First-principles data

BSE on r2SCAN predicts that MgGa(BO3)(CO3) [R3] has a linear dichroism in B K-edge XAS of 27.20 Mb.